Simulation summary

| formula | functional | remark | valence-band offset (film minus the substrate) [eV] | conduction-band offset (film minus the substrate) [eV] |
|---|---|---|---|---|
| P42/mnm FeGa3(111) on Pnma SnS(100) | r2SCAN+rVV10 with HSE06 band edges | - | 0.229 | -0.0791 |
| Fm-3m CaS(100) deposited on Fddd RuAl<sub>2</sub>(001), fit 2 | r2SCAN+rVV10 with HSE06 band edges | - | -2.79 | 0.0149 |
| C2/m Ga<sub>2</sub>O<sub>3</sub>(100) deposited on F-43m ZnSe(110) | r2SCAN+rVV10 with HSE06 band edges | - | -2.06 | -0.230 |
| P-3m1 MgBr<sub>2</sub>(0001) deposited on Amm2 BaTiO<sub>3</sub>(100) | r2SCAN+rVV10 with HSE06 band edges | - | -0.617 | 1.33 |
| Ia-3 Gd<sub>2</sub>O<sub>3</sub>(110) deposited on I4/mcm CsN<sub>3</sub>(112) | r2SCAN+rVV10 with HSE06 band edges | 4f levels left out | 0.196 | 0.185 |
| P-3m1 BaMg2Sb2(0001) on F-43m GaAs(111)B | r2SCAN+rVV10 with HSE06 band edges | - | -0.545 | -0.685 |
| Fm-3m BaSe(100) deposited on Fm-3m CaSe(100) | r2SCAN+rVV10 with HSE06 band edges | - | -0.134 | -0.313 |
| P4/nmm SrTiN<sub>2</sub>(001) deposited on I-43m Li<sub>3</sub>NbO<sub>4</sub>(100) | r2SCAN+rVV10 with HSE06 band edges | - | 2.79 | -0.773 |